- perovskite SrTiO3 with 1 Zr for Ti in 4 formula units, (001) film at +3% biaxial strain, space group P1, pseudocubic axes a ≤ b: r2SCAN+rVV10 (remark: not checked against measurements; for one orientation of the dopants; the cell is polar, so this may be a frozen ferroelectric's response; its symmetry isn't settled; omits the quantum motion that keeps real SrTiO3 non-polar; includes local shifts around the defects) ionic polarization P_ion (nominal charges) 26.2 μC/cm²
- Zr-alloyed SrTiO3 perovskite with 1 Zr on the Ti sublattice per 4 formula units, (001) thin film with in-plane lattice fixed to that of SrMoO3, P1 symmetry, pseudocubic notation with a ≤ b: DFT (LDA) (remark: not checked against measurements; for one orientation of the dopants; the cell is polar, so this may be a frozen ferroelectric's response; omits the quantum motion that keeps real SrTiO3 non-polar; includes local shifts around the defects) ionic polarization P_ion (nominal charges) 14.5 μC/cm²
- rutile cell of 12 TiO2 formula units with 1 Ti replaced with Zn and 1 O atom removed, lowest-energy configuration found, zero stress, space group Pm, axes of the ideal rutile cell with a ≤ b: DFT-PBEsol (remark: not checked against measurements; the cell is polar, so this may be a frozen ferroelectric's response; undoped rutile TiO2 comes out much too soft; includes local shifts around the defects) ionic polarization P_ion (nominal charges) 14.3 μC/cm²
- (Y, Li) co-doped rutile TiO2 (2 Ti-site Y and 2 interstitial Li in 8 f.u.), lowest arrangement found, stress-free, space group Ima2, the ideal rutile cell's axes a ≤ b: DFT-PBEsol (remark: not checked against measurements; functionals disagree on how polar it is; the cell is polar, so this may be a frozen ferroelectric's response; undoped rutile TiO2 comes out much too soft; includes local shifts around the defects) ionic polarization P_ion (nominal charges) 21.1 μC/cm²
- Be/W co-substituted anatase TiO2 with 1 Be and 1 W on the Ti sublattice per 8 f.u., most stable of the configurations tested, unstressed, P1 space group, axes in the ideal anatase setting with a ≤ b: r2SCAN+rVV10 (remark: not checked against measurements; the cell is polar, so this may be a frozen ferroelectric's response; includes local shifts around the defects) ionic polarization P_ion (nominal charges) 12.9 μC/cm²
- rutile cell of 16 TiO2 formula units with 2 Ti replaced with Ga and 1 O atom removed, lowest-energy arrangement identified, zero stress, space group Cm (No. 8), axes of the ideal rutile cell with a ≤ b: r2SCAN+rVV10 (remark: not checked against measurements; functionals disagree on how polar it is; the cell is polar, so this may be a frozen ferroelectric's response; undoped rutile TiO2 comes out much too soft; includes local shifts around the defects) ionic polarization P_ion (nominal charges) 4.6 μC/cm²
- perovskite SrTiO3 with 1 Hf for Ti in 4 formula units, (001) film at +3% biaxial strain, space group P2, pseudocubic axes a ≤ b: DFT-PBEsol (remark: not checked against measurements; for one orientation of the dopants; the cell is polar, so this may be a frozen ferroelectric's response; its symmetry isn't settled; omits the quantum motion that keeps real SrTiO3 non-polar; includes local shifts around the defects) ionic polarization P_ion (nominal charges) 27.2 μC/cm²
- Ce-doped rutile TiO2 (4 Ce replacing Ti in 8 formula units), single SQS, zero stress, space group P1, ideal rutile axes with a ≤ b: r2SCAN+rVV10 (remark: not checked against measurements; the rutile cell is partly reconstructed; the cell is polar, so this may be a frozen ferroelectric's response; undoped rutile TiO2 comes out much too soft; includes local shifts around the defects) ionic polarization P_ion (nominal charges) 22.3 μC/cm²